1. MgAuIn (#216), compare: mixture: RPBE against the same mixture RPBE energy relative to the mixture of competing phases 5 meV/atom